{"formula": "La3Zn2Sn", "sg": "P-3m1", "xc": "DFT (r2SCAN)", "magnetic moment per atom [μ_B/atom]": 0.00}
{"formula": "Cs₃Mn₂Br₇", "sg": "I4/mmm", "xc": "r2SCAN+U+rVV10", "mean atoms-in-molecules (AIM) charge on Cs [e]": 0.85, "mean atoms-in-molecules (AIM) charge on Mn [e]": 1.37, "mean atoms-in-molecules (AIM) charge on Br [e]": -0.75}
{"formula": "Al2Se2S", "sg": "Imm2", "xc": "r2SCAN+rVV10", "hole effective mass along a [m₀]": 0.51, "mh* along c [m₀]": 3.3, "hole eff. mass (b direction) [m₀]": 5.1}
{"formula": "La₂Ni₄GaSi", "sg": "P3̄m1", "xc": "DFT (r2SCAN)", "imaginary dielectric function ε2 (interband only) at 3 eV": 11, "imaginary dielectric function ε2 (interband only) at 5 eV": 7.5}
{"formula": "Sr₂AuScO₆", "sg": "Fm3̄m", "xc": "DFT (r2SCAN)", "electron effective mass m* [m₀]": 0.58}
{"formula": "Sr2CrTaO6", "sg": "Fm-3m", "xc": "r2SCAN+U", "spacing between the uppermost valence band and the next one of like spin [eV]": 0.30}
{"formula": "Pd2P2O7", "sg": "C2/m", "xc": "DFT (r2SCAN)", "E_hull [meV atom⁻¹]": 46, "cohesive energy (E_coh) [eV/atom]": 4.76, "ρ_calc [g cm⁻³]": 4.60}
{"formula": "Sr₃Co₂RhO₉", "sg": "C2", "xc": "r2SCAN+U", "nearest-neighbour Co–O distance [Å]": 1.82, "nearest-neighbour Rh–O distance [Å]": 1.91, "nearest-neighbour Sr–O distance [Å]": 2.68}
{"formula": "CaMg2RuH8", "sg": "P-3m1", "xc": "r2SCAN + spin-orbit coupling", "spin splitting of the valence band [meV]": 0.00, "valence-band spin-splitting constant [eV Å]": 0.00, "SOC-induced conduction-band spin splitting [meV]": 0.00, "linear spin-splitting coefficient of the conduction band [eV Å]": 0.00}
{"formula": "La₇Ag", "sg": "Fm3̄m", "xc": "DFT (r2SCAN)", "electronic density of states at the Fermi level N(EF) [per eV per atom]": 1.19}
{"formula": "TlNp₂Cl₇", "sg": "C2/m", "xc": "r2SCAN+U", "Np magnetic moment [μB]": 3.70}
{"formula": "TiV₄Mo", "sg": "P2₁/m", "xc": "DFT (r2SCAN)", "magnetic moment per atom [μ_B/atom]": 0.00}
{"formula": "TiTa₃O₆", "sg": "R3̄", "xc": "GW (G0W0@r2SCAN)", "calculated direct band gap [eV]": 1.26, "quasiparticle weight at the valence band maximum": 0.72, "quasiparticle weight at the conduction band minimum": 0.68, "calculated band gap including spin-orbit coupling [eV]": 1.17, "calculated direct band gap with SOC [eV]": 1.26}
{"formula": "Cs₂K₃NaBr₆", "sg": "C2/m", "xc": "r2SCAN+rVV10", "mean atoms-in-molecules (AIM) charge on Cs [e]": 0.82, "mean atoms-in-molecules (AIM) charge on K [e]": 0.84, "mean atoms-in-molecules (AIM) charge on Na [e]": 0.89, "mean atoms-in-molecules (AIM) charge on Br [e]": -0.84}
{"formula": "SrCa2TeO6", "sg": "R-3", "xc": "r2SCAN shifted to the HSE06 gap", "ordinary-ray index of refraction at a wavelength of 589 nm": 1.82, "refractive index nc at 589 nm": 1.81}
{"formula": "CaBi₆V₄O₂₀", "sg": "P1̄", "xc": "DFT (r2SCAN)", "electron DOS mass mde [m₀]": 4.3, "effective DOS Nc (T = 300 K) [cm⁻³]": 2.3e+20, "energy difference between the first and second conduction bands [eV]": 0.12, "hole eff. mass [m₀]": 3.4, "hole density-of-states effective mass [m₀]": 4.3, "valence-band effective DOS at 300 K [cm⁻³]": 2.2e+20}
{"formula": "Ba₈SrCa₃W₄O₂₄", "sg": "P1̄", "xc": "r2SCAN shifted to the HSE06 gap", "index of refraction at 589 nm along a principal axis tilted 40° from a": 2.09, "principal refractive index at 589 nm (axis inclined 26° to c)": 2.09, "refractive index at 589 nm in a direction 29° from the b axis": 2.10}
{"formula": "C₂₁H₂₅NO₆", "sg": "P1", "xc": "r2SCAN+rVV10", "electron DOS mass mde [m₀]": 15, "effective DOS Nc (T = 300 K) [cm⁻³]": 1.5e+21, "energy difference between the first and second conduction bands [eV]": 1.03, "hole eff. mass [m₀]": 15, "hole density-of-states effective mass [m₀]": 12, "valence-band effective DOS at 300 K [cm⁻³]": 1.1e+21}
{"formula": "LiCa₃P₂H", "sg": "Pnma", "xc": "DFT (r2SCAN)", "hole eff. mass (b direction) [m₀]": 0.30, "hole effective mass along a [m₀]": 7.8, "mh* along c [m₀]": 8.9}
{"formula": "BaMgAlGe₂", "sg": "I4̄m2", "xc": "DFT (r2SCAN)", "nearest-neighbour Al–Ge distance [Å]": 2.69, "nearest-neighbour Mg–Ge distance [Å]": 2.69, "nearest-neighbour Ba–Ge distance [Å]": 3.48}
{"formula": "PrYbS₃", "sg": "Cmcm", "xc": "DFT (r2SCAN)", "remark": "One compound that might be among its lowest competing phases, Pr4Yb11S22 (structure by analogy, space group C2/m, with 37 atoms in its primitive cell), went uncalculated, so the energy above the hull may be too low; One structure of this formula that might lie lower, PrYbS3 (structure by analogy, space group P2_1/m, with 40 atoms in its primitive cell), went uncalculated, so the energy above the hull may be too low", "E_hull [meV atom⁻¹]": 16}
{"formula": "Li₆FeO₆", "sg": "R3̄", "xc": "r2SCAN+U", "nearest-neighbour Fe–O distance [Å]": 1.86, "nearest-neighbour Li–O distance [Å]": 1.92}
{"formula": "CaNiGa₂", "sg": "Cmcm", "xc": "DFT (r2SCAN)", "real dielectric function ε1(633 nm)": -4.6, "optical dielectric constant (imaginary part, 633 nm)": 12}
{"formula": "La2Mn3IrSi4", "sg": "P-4m2", "xc": "DFT (r2SCAN)", "Ir magnetic moment [μB]": 0.10}
{"formula": "Tl4Sc3NpTe8", "sg": "R-3m", "xc": "r2SCAN+rVV10", "electron DOS mass mde [m₀]": 2.8, "effective DOS Nc (T = 300 K) [cm⁻³]": 1.1e+20, "energy distance to the next-lowest conduction band with the same spin orientation [eV]": 0.00, "hole eff. mass [m₀]": 0.26, "hole density-of-states effective mass [m₀]": 0.27, "valence-band effective DOS at 300 K [cm⁻³]": 3.5e+18}
{"formula": "Ba₂Sn₂Sb₃", "sg": "C2/m", "xc": "r2SCAN+rVV10", "barium 5p occupation number per atom": 6.0, "mean energy of the filled barium 5p states measured from the Fermi level [eV]": -14.29, "tin 5s occupation number per atom": 1.7, "mean energy of the filled tin 5s states measured from the Fermi level [eV]": -7.18, "tin 5p occupation number per atom": 2.5, "antimony 5s occupation number per atom": 1.7}
{"formula": "Sr₂IrPtZn₆", "sg": "Fm3̄m", "xc": "DFT (r2SCAN)", "Sr-site Vzz [×10²¹ V/m²]": 0.00, "Ir-site Vzz [×10²¹ V/m²]": 0.00, "Pt-site Vzz [×10²¹ V/m²]": 0.00, "Zn-site Vzz [×10²¹ V/m²]": -14.9, "Zn quadrupolar asymmetry parameter ηQ": 0.00, "Zn NQCC (absolute value) [MHz]": 43.8}
{"formula": "Hf2TiNi4Ge4", "sg": "Immm", "xc": "DFT (r2SCAN)", "unscreened Drude plasma frequency ħω_p [eV]": 2.02, "lowest bare plasma energy over all polarisations [eV]": 1.37, "lowest plasmon energy [eV]": 18.36, "solar-weighted absorptance of an optically thick sample [%]": 48, "VLT (10 nm film) [%]": 25, "spectral extent of optical hyperbolicity [eV]": 0.00}
{"formula": "Ba₂PdAu₄Ge₃", "sg": "P4̄m2", "xc": "DFT (r2SCAN)", "mean atoms-in-molecules (AIM) charge on Ba [e]": 1.34, "mean atoms-in-molecules (AIM) charge on Pd [e]": -0.27, "mean atoms-in-molecules (AIM) charge on Au [e]": -0.70, "mean atoms-in-molecules (AIM) charge on Ge [e]": 0.13}
{"formula": "Sr₂AgAu₂", "sg": "Immm", "xc": "DFT (r2SCAN)", "average atomic basin volume of strontium from Bader analysis [Å³]": 20.0, "average atomic basin volume of silver from Bader analysis [Å³]": 28.0, "average atomic basin volume of gold from Bader analysis [Å³]": 32.4}
{"formula": "AuTiS₂", "sg": "R3̄m", "xc": "DFT (r2SCAN)", "imaginary dielectric function ε2 (interband only) at 3 eV": 5.2, "imaginary dielectric function ε2 (interband only) at 5 eV": 9.3}
{"formula": "Sr₂AgIn₈", "sg": "P4/mmm", "xc": "DFT (r2SCAN)", "volume-specific absorption cross-section σ_abs/V of a small sphere in H₂O (400–700 nm) [μm²/μm³]": 12, "volume-specific absorption cross-section σ_abs/V of a small sphere in H₂O (700–1350 nm) [μm²/μm³]": 2.4}